ZrTi2TaGe2 (P4mm, No. 99); SCAN; density of states within about 0.4 eV of the Fermi level 0.679 states/eV per atom
Ca2RhNi3Sb4 (P-4m2, No. 115), neutral Sb-on-Ca antisite, periodic cell with 30 atoms; r2SCAN+rVV10; density of states within about 0.4 eV of the Fermi level 0.528 states/eV per atom
Co9B2Ge4 (I-42m, No. 121); r2SCAN; density of states within about 0.4 eV of the Fermi level 0.590 states/eV per atom; spin polarisation near the Fermi level -30.23 %; largest spin moment on one atom 0.951 μB
cubic quadruple perovskite Mn7CdO12; r2SCAN+rVV10; density of states within about 0.4 eV of the Fermi level 0.150 states/eV per atom; spin polarisation near the Fermi level 99.88 %; largest spin moment on one atom 3.544 μB
MoB (C2/c, No. 15), Zr at the Mo position, on 1 of 14 sublattice sites; r2SCAN-L; density of states within about 0.4 eV of the Fermi level 0.430 states/eV per atom
Hf2Si (I4/mcm), Rh substituting for Si, 1 in 8; BLYP; density of states within about 0.4 eV of the Fermi level 0.677 states/eV per atom
ZrTi5C6 (P-3m1, No. 164); r2SCAN; density of states within about 0.4 eV of the Fermi level 0.142 states/eV per atom
Ti2In (Cmcm, No. 63), Mg at the In position, on 1 of 12 sublattice sites; HISS; density of states within about 0.4 eV of the Fermi level 0.536 states/eV per atom
tetragonal SrNbO3; HSE06; density of states within about 0.4 eV of the Fermi level 0.238 states/eV per atom
Zr2AuZn (Fmmm, No. 69); r2SCAN; density of states within about 0.4 eV of the Fermi level 0.914 states/eV per atom
HfRh6SiP3 (P-6), C substituting for P, 11.1% C; HSE06; density of states within about 0.4 eV of the Fermi level 0.304 states/eV per atom
VWPt6 (P-6m2, No. 187), Zn at the Pt position (site 2 of 2), on 1 of 18 sublattice sites; HSE06; density of states within about 0.4 eV of the Fermi level 0.388 states/eV per atom; spin polarisation near the Fermi level 7.19 %; net spin moment of the cell 5.829 μB; largest spin moment on one atom 1.955 μB
MoSiC2 (R3m), neutral Mo vacancy (site 1 of 2), 32-atom cell; r2SCAN; density of states within about 0.4 eV of the Fermi level 0.362 states/eV per atom
Ti2AlN MAX phase; PBEsol; density of states within about 0.4 eV of the Fermi level 0.441 states/eV per atom
Pt3B (P6322, No. 182), C at the B position, on 1 of 6 sublattice sites; HSE12; density of states within about 0.4 eV of the Fermi level 0.238 states/eV per atom
Ca3Ag2Al7 (R-3m), neutral Ca vacancy (16-fold site), 48-atom cell; r2SCAN+D3(BJ)-ATM+SOC; density of states within about 0.4 eV of the Fermi level 0.374 states/eV per atom
Mn3Co (P63/mmc, No. 194); r2SCAN; density of states within about 0.4 eV of the Fermi level 1.063 states/eV per atom
Ta4TiC5 (R-3m, No. 166), Si at the C position (site 2 of 3), on 1 of 20 sublattice sites; PBEsol; density of states within about 0.4 eV of the Fermi level 0.307 states/eV per atom
TiV2 (P63/mmc); SOGGA; density of states within about 0.4 eV of the Fermi level 1.904 states/eV per atom
CaYRhPd (F-43m, No. 216), Ni at the Pd position, on 1 of 8 sublattice sites; PBEsol; density of states within about 0.4 eV of the Fermi level 0.465 states/eV per atom
Ba2Pd3AgIn4 (C222, No. 21); AM05; density of states within about 0.4 eV of the Fermi level 0.592 states/eV per atom
Rh7Sn (Fm-3m, No. 225), Pb at the Sn position, on 1 of 4 sublattice sites; WC; density of states within about 0.4 eV of the Fermi level 1.149 states/eV per atom
Hf3CoSi3 (C2/m, No. 12); HSE06; density of states within about 0.4 eV of the Fermi level 0.348 states/eV per atom
Sr2Pd4CuGe3 (P-4m2), neutral Ge-on-Pd antisite (site 3 of 3), 30-atom cell; r2SCAN+SOC; density of states within about 0.4 eV of the Fermi level 0.467 states/eV per atom